Computed values

| compound | symmetry | system | theory | remark | result |
|---|---|---|---|---|---|
| a-InGaZnO (In:Ga:Zn = 2:1:1) | - | O atom (neighbours Zn at 1.97 Å (which has 4 O), In at 2.13 Å (5 O), In at 2.19 Å (5 O), In at 2.22 Å (5 O)), defect-free, quenched sample 1 | r2SCAN ΔSCF | not checked against measurements; a learned potential made the glass | XPS chemical shift ΔEb of the O 1s level relative to its mean in the defect-free film 0.46 eV |
| underdense amorphous InGaZnO4 of density 5.24 g/cm³ | - | O atom (neighbours Ga at 1.89 Å (which has 4 O), In at 2.25 Å (5 O), In at 2.29 Å (5 O), In at 2.36 Å (5 O); 2.66 Å from the defect) at an O vacancy (charge +2; the missing O was bonded to 1 In, 1 Ga and 1 Zn; nearest metals In at 2.2 Å, Zn at 2.7 Å, Ga at 2.8 Å, Zn at 3.0 Å and Zn at 3.2 Å) | HSE06 ΔSCF on r2SCAN geometries | not checked against measurements; a learned potential made the glass; without the cell's charged background, about 0.2 eV higher per unit of positive charge | XPS chemical shift ΔEb of the O 1s level relative to its mean in the defect-free film 0.47 eV |
| SiO2(101) (α-cristobalite, single SiOH: 4.9 nm⁻²) | - | O atom (in C3H9AlNO; bonded to C and Al; accepting an H bond from O) of the adsorbed product of the step O-AlMe(OiPr)* + NH3 → O-Al(NH2)(OiPr)* + CH4 (earlier: AlMe2(OiPr) monomer binds at O-H and loses Me as CH4), coverage 0.61 per nm² | PBEsol ΔSCF on r2SCAN+rVV10 geometries | not checked against measurements; the product may have lower forms | O 1s XPS chemical shift vs. the O atom bonded to C and Al in gas-phase dimethylaluminium isopropoxide (DMAI) 0.11 eV |
| 4H-silicon carbide | P63mc, no. 186 | pair made of a phosphorus dopant on a carbon site and an oxygen interstitial defect, 4H polytype, charge -1, on the C site with 4 Si at 1.89 Å, atom: O with 3 Si at 1.65 to 1.73 Å, part of the defect | HSE06 ΔSCF on r2SCAN geometries | such values missed their lab check | O 1s XPS chemical shift vs. O on the C site (q = +2) -4.77 eV |